At the HSE06 ΔSCF level, an added Sn atom (bonded to 5 O at 1.97 to 2.12 Å; 2.3 Å into the amorphous InGaZn4O7 from the interface) at Sn on Zn's site with added H (charge +3; 3.3 Å into the amorphous InGaZn4O7 from the interface) in a stack of all-amorphous Al2O3-on-InGaZn4O7 stack (remark: atoms' shifts narrowly missed their lab check; one small model of the interface) shows a core-level Sn 3d5/2 binding energy (from the valence band maximum of amorphous InGaZn4O7, calibrated to one measured line) of 485.68 eV.